DFT results

1. BaCu2As2 (space group I4/mmm): DFT-PBEsol formation energy -0.5 eV per atom
2. MoSi2-type Au₂Al: DFT (LDA) (remark: doubtful: it includes the strain energy of another functional's geometry) formation energy -0.4 eV per atom [observed: Au2Al (phase not stated): formation enthalpy = -25 kcal/mol (298 K)]
3. Y₂Sc₂HfZrO₁₀ (space group Cm): SevenNet-0 (machine-learned potential) formation energy -3.5 eV per atom
4. ScGa3Al2N6 (space group P3m1): PET-OMat-S (machine-learned potential) formation energy -1.0 eV per atom